{"formula": "Ca2CN2F2", "sg": "P-3m1", "xc": "r2SCAN", "enthalpy of formation [eV atom⁻¹]": -2.39}
{"formula": "barium titanium vanadium sulfide (Ba2TiVS6)", "sg": "P-3m1", "xc": "r2SCAN", "remark": "has imaginary modes; without LO-TO splitting", "highest Γ-point phonon frequency [cm⁻¹]": 372}